First-principles data

TASK predicts that C_O-H complex near the a-SiO2/a-InGaZnO4 interface (in the amorphous InGaZnO4, 2.5 Å away from interface 2) (remark: one site in one model; a metastable level in HSE06; includes a wider rearrangement of the stack; an unsure charge correction; the same calculation in HSE06 missed its lab check) has a (+4/+3) charge transition level above the VBM of amorphous InGaZnO4 of 1.02 eV.
r2SCAN predicts that an O atom (bonded to 4 In; to 3 In without the defect; 2.68 Å from the defect) at interstitial H (charge -1; as a hydroxyl; nearest metals In at 2.5 Å, In at 2.6 Å, In at 2.8 Å, In at 2.8 Å and In at 3.0 Å) in amorphous form of In2O3 (remark: not checked against measurements; a learned potential made the glass; it may ionize in a larger cell; metals trap two of the electrons, and in HSE06 such forms are almost never as stable as charge +1; includes a lasting rearrangement of the glass; without the cell's charged background, about 0.2 eV higher per unit of positive charge; with the core hole its sign may differ) has an O 1s BE shift (initial state only) vs. mean O BE of the defect-free film of -0.12 eV and an initial-state O 1s core-level shift (CLS) from the same atom's binding energy in the pristine structure of -0.04 eV.
HSE06 + one-dimensional multiphonon theory predicts that Ru on Si's site in 4H-SiC (P63mc) (on the hexagonal site of Si, net spin 0 μB at charge 0 and 1 μB at charge -1) (remark: such values missed their lab check badly, and real capture can be far faster) has an electron capture cross-section σn at 300 K via direct multiphonon emission, defect charge q = 0 before capture of 5.8e-15 cm², an electron capture cross-section σn at 150 K via direct multiphonon emission, defect charge q = 0 before capture of 8e-15 cm², an electron capture cross-section σn at 450 K via direct multiphonon emission, defect charge q = 0 before capture of 4.9e-15 cm², a Cn (300 K, direct multiphonon capture, defect charge q = 0 before capture) of 1.1e-07 cm³/s and an Eσ for electron capture near 300 K, initial charge state q = 0 of -0.01 eV.
r2SCAN+rVV10 gives the etch step (*N)2(*NH)Si(OCH3) + H2O(g) → (*N)2(*NH)Si(OH) + CH3OH(g) (H2O replacing OCH3) on β-Si3N4(0001) with 6.0 NH2 and 6.0 NH per nm² (1.50 nm² cell) (remark: not checked against measurements) an adsorption energy ΔE_ads of the unreacted species (more negative = more strongly bound) of -0.53 eV, a reaction energy from separated reactants to separated products of -0.21 eV, an energy of the adsorbed products relative to the separated reactants of -0.83 eV and an energy required to desorb the volatile reaction product of 0.62 eV.
r2SCAN with a full core hole predicts that the mean spectrum of 48 random O atoms in amorphous In-Ga-Zn oxide (In:Ga:Zn = 5:1:3) (defect-free, 1 eV broadening, energy scale calibrated to ZnO's measured peak) (remark: such values missed their lab check; a learned potential made the glass) has an O K-edge absorption onset at a cross section of 0.25 Mb of 531.69 eV, an E_centroid (O K-edge XAS, 528–548 eV) of 538.43 eV, an O K-edge XANES peak energy (peak 1 of 2) of 533.9 eV and a hν at the 2nd of 2 O K-edge absorption maxima of 537.3 eV.
r2SCAN gives potassium-doped tetragonal Hf0.5Zr0.5O2 (space group P42/nmc) with K on 6.25% of its cation sites and compensating vacancies on 4.69% of its O sites (no applied stress, one SQS realization with cell contents Hf15Zr15K2O61) (remark: the same calculation in r2SCAN+rVV10 missed its lab check; a more distorted form of the stress-free polar phase is lower; the tetragonal cell is distorted, and is tetragonal only on average) a ΔE relative to the polar Pca2_1 phase of -51.8 meV per formula unit.
r2SCAN gives diffusion of Li along the fcc Rh Σ5 (210)[001] symmetric tilt GB (remark: this method missed its lab check) a diffusion activation energy along [001], including any defect formation of 1.37 eV, a diffusion activation energy along [1-20], including any defect formation of 1.81 eV, an activation energy in the easiest direction minus the bulk value of -2.10 eV and an activation enthalpy of s·δ·Dgb relative to volume diffusion, lowest-energy direction of -2.31 eV.
r2SCAN predicts that an O atom (bonded to 1 In and 2 Ga; 3.42 Å from the defect) at interstitial H (charge -1; as H on metal; nearest metals Ga at 1.5 Å, In at 2.3 Å, Ga at 2.3 Å, Ga at 3.5 Å and Ga at 3.5 Å) in amorphous In-Ga oxide (In:Ga = 1:5) (remark: such values missed their lab check; a learned potential made the glass; usually not the lowest form at this charge; includes a lasting rearrangement of the glass) has a C_Q(¹⁷O) of 5.43 MHz and an EFG asymmetry parameter η of 0.60.
rev-vdW-DF2 predicts that an interstitial H atom beneath the Cu(110) surface (1.8 H nm⁻², minimum-energy site for 2.15 Å ≤ depth ≤ 4.3 Å) has an incorporation energy of H with μ_H = ½ E(H2) (gas-phase molecule, negative if exothermic) of 0.52 eV.
ωB97M-V//ωB97X-D3(BJ) gives gaseous CuCl(NCMe) (name: (acetonitrile)chlorocopper) a N 2p component of the MO hosting the attached electron after anion rearrangement of 53 %, a C 2p component of the MO hosting the attached electron after anion rearrangement of 17 %, a Cu 4s component of the MO hosting the attached electron after anion rearrangement of 13 %, a C 2s component of the MO hosting the attached electron after anion rearrangement of 6 %, a contribution from outside the free atoms' occupied shells to the added electron's orbital in the rearranged anion of 5 % and a ⟨r²⟩^(1/2) of the extra electron's orbital in the rearranged anion of 1.8 Å.
HSE06 gives the silicon–yttrium complex (Si_Al–Y_Al) in alpha-Al2O3 (No. 167) (ground-state configuration in each charge state) (remark: not checked against measurements) a trap level Et − Ev (+/−) of 6.68 eV, a pressure derivative of the (+1/-1) level position above the valence-band maximum of 43 meV/GPa and a pressure coefficient of EC − ε(+1/-1) of 8 meV/GPa.
HSE06 on r2SCAN geometries gives substitutional Mg on the Ga site at the As core of the vacancy Frank partial in GaAs (gallium arsenide) (No. 216) (b = 1/3⟨111⟩, line direction ⟨110⟩, stacking fault on (111), lowest-energy core structure found, one defect per 16.0 Å of dislocation line) (remark: the same calculation in r2SCAN missed its lab check in Si; includes the potential of a charged line, which depends on the cell) an Eb to the dislocation (q = -1, Eb > 0 attractive) of 0.88 eV.